DFT results

1. Ni2Al3 in P-3m1, W on Al's site, the lowest of the inequivalent sites: r2SCAN q_Bader(W) 0.27 e, atomic magnetic moment of tungsten 0 Bohr magnetons, trace of the relaxation volume tensor 3.1 Å^3, shortest W-Ni interatomic distance 2.41 Å, shortest W-Al interatomic distance 2.78 Å
2. bare W(110), surface W atom (bonded to 10 W, and to Al of the adsorbate; level with the adsorbate-free surface's top heavy atom) beside intact adsorbed AlMe2(OiPr), coverage 0.88 per nm²: r2SCAN on r2SCAN+rVV10 geometries (remark: at best metastable, as a reacted form is lower) ground-state q_Bader(W) -0.44 e, final-state Bader charge of W, including the core-hole charge -1.03 e
3. amorphous Al2O3 MIM capacitor with W(110) electrodes, W atom (bonded to 2 O at 2.08 to 2.33 Å and 6 W at 2.68 to 3.22 Å; in the electrode's outer plane) in a stack: r2SCAN (remark: one small model of the interface; the stack has a lower, rebuilt form) q_Bader(W) in the ground state 0.52 e